{"formula": "C18H14O2Se2", "sg": "P-1", "case": "+3% biaxial strain in the (001) plane", "xc": "LDA", "calculated smallest direct gap [eV]": 1.141}